Simulation summary

Compound & Space group & Case & Theory & Remark & Result \\
\hline
BeCd2Te2Se & Cm & on the lattice of BeZn2Te2Se & PBEsol & - & mean NN distance 2.437 Å; avg. NN distance at the Cd site (4 neighbors) 2.623 Å \\
rhombohedral Fe$_{3}$N$_{2}$ & R-3c & - & PBEsol & - & D$_{calc}$ 7.762 g cm⁻³; mean NN distance 1.849 Å; length of lattice vector a 4.695 Å; cell length c 13.15 Å; avg. NN distance at the Fe site (4 neighbors) 1.905 Å \\
hexagonal SnHBr$_{3}$ & P6$_{3}$ & - & GLLB-SC & - & electron band mass 1.30 m_e \\
tetragonal Sr$_{2}$PtAuAl$_{12}$ & I4/mmm & - & vdW-DF-C09 & - & ΔH$_{f}$ -0.4 eV per atom \\
cubic Nb$_{6}$CoRh & Pm-3 & - & HSE06 & doubtful: it includes the strain energy of another functional's geometry & ΔH$_{f}$ -0.1 eV per atom \\
trigonal Ca$_{3}$OTe$_{2}$ & P-3m1 & - & MVS & - & electron band mass 0.41 m_e \\
orthorhombic Mn$_{7}$LiCu$_{4}$ & Pmm2 & - & PBEsol & doubtful & mean atomic volume 11 Å^3/atom \\
tetragonal sulfuric anhydride (SO$_{3}$) & P-42$_{1}$c & at a pressure of 2 GPa & rev-vdW-DF2 & - & electron band mass 0.76 m_e \\